Formula & Space group & Case & Method & Average volume per atom [Å3/atom] \\
\hline
TiAuP & P3m1, trigonal & - & r²SCAN+rVV10 & 17.8 \\
ScNi$_4$Si$_3$ & Cm, monoclinic & - & r²SCAN & 12.6 \\
HfW$_4$O$_{12}$ & P$\bar{1}$, triclinic & - & r²SCAN+U & 12.5 \\
Nb4S5 & Cmc21 & - & r²SCAN+rVV10 & 17.2 \\
Tm$_2$OsTe & P6$_3$/mmc, hexagonal & - & GGA-PBEsol & 24.6 \\
NbMoO$_4$ & Cmmm, orthorhombic & - & r²SCAN+U & 12.0 \\
TaCO$_4$ & P1, triclinic & - & r²SCAN+rVV10 & 14.3 \\
SrYO$_2$ & P2$_1$/m, monoclinic & - & r²SCAN & 18.4 \\
Ni$_3$Ga$_2$Sb$_4$ & P$\bar{3}$m1, trigonal & - & r²SCAN+rVV10 & 19.3 \\
Bi$_3$GaSe$_6$ & Pnma, orthorhombic & - & r²SCAN+rVV10 & 29.3 \\
ZrNb2O5 & P-1 & no spin & r²SCAN & 12.6 \\
GaCoSb2 & Cmcm & - & r²SCAN+rVV10 & 21.0 \\
Nb$_4$VN$_6$ & P$\bar{6}$c2, hexagonal & - & GGA-PBEsol & 10.5 \\
Bi2Ni2O5 & P21212 & - & r²SCAN+U+rVV10 & 12.8 \\
Cu$_2$MnHfS$_4$ & Cc, monoclinic & - & r²SCAN+rVV10 & 17.8 \\
WB$_6$ & R$\bar{3}$m, rhombohedral & - & r²SCAN & 7.9 \\